Computed values

Mo(CO)₆/α-cristobalite SiO₂(101) with 4.9 F nm⁻², non-dissociative adsorption, θ = 0.61 nm⁻²; r2SCAN+rVV10; shortest nonbonded distance from adsorbate O to surface Si 3.40 Å